First-principles data

triclinic Pt<sub>5</sub>Se<sub>7</sub>Te<sub>3</sub> (space group P1, #1), P<sub>Te</sub> (site 3 of 3), 1 in 6 by rVV10 => energy of substitution 0.2 eV